Formula	Symmetry	Case	Method	Remark	Result
titanium silicon carbide	P6_3/mmc	Os_i diffusion	PBEsol on r2SCAN geometries	not checked against measurements	barrier to migration parallel to the (001) plane 1.15 eV; E_m (3D), upper bound 8.93 eV; highest saddle-point energy along the Os diffusion path relative to bulk Os 2.44 eV
Ti2AlC	P6_3/mmc	Sn_i diffusion	RPBE on r2SCAN geometries	not checked against measurements	barrier to migration parallel to the (001) plane 1.10 eV; E_m (3D), upper bound 9.17 eV; highest saddle-point energy along the Sn diffusion path relative to bulk Sn 1.52 eV
titanium disilicide	Cmcm	Si vacancy migration, self-diffusion, axes a < c < b	RPBE on r2SCAN geometries	not checked against measurements; activation energies built on it missed their lab check	barrier to migration parallel to the (010) plane 0.79 eV; E_m (3D), upper bound 1.63 eV
ditantalum nitride	P-31m	vacancy-assisted Cd migration, replacing tantalum, with a tantalum-site vacancy as its partner	PBEsol on r2SCAN geometries	not checked against measurements; activation energies built on it missed their lab check	barrier to migration parallel to the (001) plane 4.01 eV; E_m (3D), upper bound 4.53 eV; highest transition-state energy among the impurity hops, referenced to the ground-state impurity–vacancy complex 0.94 eV
Mo2C	Pbcn	Ag migration by the interstitial mechanism, axes a < c < b	optB86b-vdW on r2SCAN geometries	not checked against measurements	activation energy for migration in the [001] direction 0.71 eV; activation energy for migration in three dimensions 1.99 eV; highest saddle-point energy along the Ag diffusion path relative to bulk Ag 7.41 eV
Zr	P63/mmc	Mg migration by the vacancy mechanism, on Zr's site, paired with a vacancy of Zr	PBEsol on r2SCAN geometries	not checked against measurements	barrier to migration parallel to the (001) plane 0.67 eV; E_m (3D), upper bound 0.67 eV; highest transition-state energy among the impurity hops, referenced to the ground-state impurity–vacancy complex 0.69 eV; E_b(solute–vacancy), with E_b > 0 for attraction 0.03 eV
theta-alumina	-	Ni_i diffusion, path: the lowest for long-range travel along one line, charge +2	PBEsol	not checked against measurements	migration energy 0.58 eV
molybdenum phosphide	P-6m2	vacancy-assisted Au migration, replacing phosphorus, with a phosphorus-site vacancy as its partner	optB86b-vdW on r2SCAN geometries	not checked against measurements; activation energies built on it missed their lab check	barrier to migration parallel to the (001) plane 1.74 eV; E_m (3D), upper bound 4.10 eV; highest transition-state energy among the impurity hops, referenced to the ground-state impurity–vacancy complex 1.69 eV
Mo3Si	Pm-3n	Zn migration by the vacancy mechanism, on Mo's site, paired with a vacancy of Mo	RPBE on r2SCAN geometries	not checked against measurements; an upper bound; activation energies built on it missed their lab check	activation energy for migration in three dimensions 2.38 eV; highest transition-state energy among the impurity hops, referenced to the ground-state impurity–vacancy complex 1.04 eV
calcium fluoride	Fm-3m	Zn_i diffusion, path: the lowest for long-range travel, charge 0	PBEsol	an unconfirmed saddle; not checked against measurements	migration energy 1.15 eV; activation volume for migration (positive when the barrier increases with pressure) 1.7 Å³; strain derivative of the migration barrier for biaxial strain in the (001) plane (tensile positive), minimum over orientations -27 meV/%; strain derivative of the migration barrier for biaxial strain in the (001) plane (tensile positive), maximum over orientations -6 meV/%; min. dE_m/dε over orientations (uniaxial stress ∥ [110], tensile ε > 0) -39 meV/%; (∂E_m/∂ε)_max over orientations, uniaxial stress along [110], tension positive 36 meV/%
Ta2AlC	P6_3/mmc	Rh_i diffusion	r2SCAN	not checked against measurements	barrier to migration parallel to the (001) plane 0.60 eV; E_m (3D), upper bound 9.67 eV; highest saddle-point energy along the Rh diffusion path relative to bulk Rh 0.80 eV
RuSi	Pm-3m	Na migration by the vacancy mechanism, on Si's site, paired with a vacancy of Si	PBEsol on r2SCAN geometries	not checked against measurements; activation energies built on it missed their lab check	activation energy for migration in three dimensions 2.24 eV; highest transition-state energy among the impurity hops, referenced to the ground-state impurity–vacancy complex 2.24 eV
fcc nickel	-	vacancy-assisted diffusion of substitutional Mg on Ni sites, path: the lowest for long-range travel	PBEsol	-	migration energy 1.29 eV
diffusion of the pair of substitutional Cu and a vacancy on Ti sites along the Σ17 (410)[001] symmetric tilt grain boundary in rock-salt TiN	-	-	RPBE	not checked against measurements	energy barrier to migration along [001] 2.83 eV; energy barrier to migration along [1-40] 3.25 eV; migration barrier along the easiest direction, referenced to bulk 0.21 eV; migration barrier in the easiest direction minus the bulk's, plus the segregation energy -1.32 eV
OsAl	Pm-3m	Mn migration by the vacancy mechanism, on Al's site, paired with a vacancy of Al	optB86b-vdW on r2SCAN geometries	not checked against measurements; activation energies built on it missed their lab check	activation energy for migration in three dimensions 4.62 eV; highest transition-state energy among the impurity hops, referenced to the ground-state impurity–vacancy complex 4.62 eV
tantalum nitride	P-62m	vacancy-assisted Ag migration, replacing tantalum, with a tantalum-site vacancy as its partner	HSE06 on r2SCAN geometries	not checked against measurements; a hybrid on so coarse a k-mesh is unreliable in a metal; activation energies built on it missed their lab check	activation energy for migration in the [001] direction 4.60 eV; highest transition-state energy among the impurity hops, referenced to the ground-state impurity–vacancy complex 4.60 eV
diffusion of the pair of substitutional P and a vacancy on Co sites in bulk fluorite CoSi2	-	-	RPBE	not checked against measurements; a path might leave an antisite behind	E_m 1.94 eV
zirconium nitride	Fm-3m	vacancy-assisted Ca migration, replacing zirconium, with a zirconium-site vacancy as its partner	optB86b-vdW on r2SCAN geometries	not checked against measurements; activation energies built on it missed their lab check	activation energy for migration in three dimensions 4.52 eV; highest transition-state energy among the impurity hops, referenced to the ground-state impurity–vacancy complex 3.38 eV
diffusion of the interstitial O along the Σ11 (113)[1-10] symmetric tilt grain boundary in L12 Al3Sc	-	-	r2SCAN	not checked against measurements	energy barrier to migration along [1-10] 1.08 eV; energy barrier to migration along [33-2] 1.53 eV; migration barrier along the easiest direction, referenced to bulk 0.49 eV; migration barrier in the easiest direction minus the bulk's, plus the segregation energy -0.65 eV
Ru2Al3	I4/mmm	vacancy-assisted Li migration, replacing ruthenium, with a ruthenium-site vacancy as its partner	r2SCAN	not checked against measurements; an upper bound; activation energies built on it missed their lab check	barrier to migration parallel to the (001) plane 3.34 eV; E_m (3D), upper bound 6.12 eV; highest transition-state energy among the impurity hops, referenced to the ground-state impurity–vacancy complex 1.71 eV
RuTi	Pm-3m	vacancy-assisted Nb migration, replacing ruthenium, with a ruthenium-site vacancy as its partner	PBEsol on r2SCAN geometries	not checked against measurements; a structure wasn't relaxed in its final electronic state; an upper bound; activation energies built on it missed their lab check	activation energy for migration in three dimensions 4.08 eV; highest transition-state energy among the impurity hops, referenced to the ground-state impurity–vacancy complex 2.53 eV
Ta4N3	I4/mmm	Ga_i diffusion, ordered-vacancy NaCl-type structure	RPBE on r2SCAN geometries	not checked against measurements; a lower path may be missing	barrier to migration parallel to the (001) plane 4.23 eV; E_m (3D), upper bound 4.62 eV; highest saddle-point energy along the Ga diffusion path relative to bulk Ga 8.78 eV
trinickel silicide	Pm-3m	Ni vacancy migration, self-diffusion	PBEsol on r2SCAN geometries	not checked against measurements; an upper bound; activation energies built on it missed their lab check	activation energy for migration in three dimensions 1.14 eV
vanadium aluminum carbide	P6_3/mmc	Nb_i diffusion	PBEsol on r2SCAN geometries	not checked against measurements	barrier to migration parallel to the (001) plane 1.35 eV; E_m (3D), upper bound 4.76 eV; highest saddle-point energy along the Nb diffusion path relative to bulk Nb 5.64 eV